DFT results

compound  case  method  remark  binding energy of 2 H relative to free atoms (positive = bound), in charge state +2 before and after [eV]  energy required to remove 2 H as free atoms, with E<sub>F</sub> at the CBM of amorphous InGaZnO<sub>4</sub> [eV]
V_O with 2 added H near the a-SiO<sub>2</sub>/a-InGaZnO<sub>4</sub> interface  0.3 angstroms inside the SiO<sub>2</sub> (amorphous) from interface 1  HSE06  one site in one model; a nearby site is lower; a lower state of another sort isn't counted; not checked against measurements  6.44  6.44